First-principles data

* diamond cubic Si (space group Fd-3m), Te on Si's site next to a vacancy of Si, charge -1, spin 1/2, about Cs symmetry, nucleus: Si with 4 Si at 2.36 to 2.37 Å, 6.15 Å from the atom with the most spin, mean of 2 alike: r2SCAN on HSE06 geometries (remark: the isotropic part lacks core polarization) isotropic ²⁹Si hyperfine parameter A_iso -11.0 MHz, ²⁹Si anisotropic hyperfine parameter b (with A∥ = a + 2b) -1.73 MHz